Simulation summary

* titanium(IV) oxide, diffusion of the Zr_{Ti}-V_{Ti} complex, rutile, charge state -4: RPA+ on HSE06's orbitals (remark: this method missed its lab check) activation energy for migration along [0 0 1] 2.26 eV
* MgSnN2 [Pna21], interstitial N, in equilibrium with the phases into which the crystal would decompose: r²SCAN with HSE06 band edges (remark: further charges may be stable) E_form at the VBM (q = +3) 1.39 eV, E_form at the VBM (q = +2) 1.43 eV, E_form at the VBM (q = +1) 2.04 eV, E_form at the VBM (q = 0) 3.68 eV, E_form at the VBM (q = -1) 6.27 eV
* MgZnSe2 [P-4m2], Mg vacancy: r²SCAN+rVV10 with HSE06 band edges (remark: further charges may be stable) number of unpaired electrons in the +3 charge state 1, number of unpaired electrons in the +2 charge state 0.00, number of unpaired electrons in the -1 charge state 1, number of unpaired electrons in the -2 charge state 0.00
* beta-K2SO4-type dibarium silicate, N atom occupying an O lattice site (N_{O}), site 4c at 0.49 0.25 0.58: HSE06 zero-phonon line (ZPL) for electron capture at q = 0 3.73 eV, structural relaxation energy after a defect of charge 0 captures an electron 1.21 eV, mean phonon energy ħω for electron capture at q = 0 59 meV, S (Huang–Rhys, lower bound) for e⁻ capture at q = 0 20.4, classical NMP barrier (e⁻ capture, initial charge state 0) 1.32 eV, vertical emission energy for radiative electron capture by the 0 state 2.52 eV
* NdNi2Si2 [I4/mmm], (101) surface, ending in half a plane of Nd over Ni: r2SCAN surface energy σ 1.82 J/m2
* stannite copper iron tin sulphide, (101) facet, terminated by a half layer of Sn, with S beneath: r2SCAN outward displacement of the outermost Sn atoms relative to the slab centre -0.60 Å
* MgMo2O7 [P21/c], (001) surface, ending in O over O and MgO2, from the bulk band edges: HSE06 ionization potential (IP) 8.59 eV
* monoclinic Ti₃Ni₄P₄ [Pm], (10-1) facet, terminated by a half layer of P, with Ti beneath: r2SCAN E_vac − EF 4.23 eV
* tetragonal Ba₂YCu₃O₆, neutral Ba vacancy (V_{Ba}), Ba-rich: r2SCAN formation energy without structural relaxation 7.64 eV, ΔM_net 0.0 Bohr magnetons
* monoclinic Co₅Ir [C2/m], (001) facet, Co-terminated, with Co and Co beneath and, on the other side, Ir-terminated, with Co beneath: r2SCAN average surface energy 2.79 J/m2, average isotropic surface stress (positive = tensile) 3.4 N/m
* YSc2 [C2/m], (20-1) surface, ending in Y over 2 Sc: r2SCAN surface energy σ 1.15 J/m2
* defect chalcopyrite zinc aluminum telluride, self-trapped hole (STH): r²SCAN+rVV10 (remark: no self-trapped carrier was found) polaron self-trapping energy 0.00 eV